Calculated properties

formula  symmetry  functional  bulk modulus [GPa]
Ba<sub>5</sub>KNb<sub>8</sub>O<sub>26</sub>Tl  C2/m  r²SCAN  61
MgCN2  I-42d  r2SCAN+rVV10  254
AlMgPd  Pnma  r²SCAN  92
Al<sub>2</sub>Ba<sub>6</sub>O<sub>18</sub>Te<sub>3</sub>  Immm  r²SCAN  126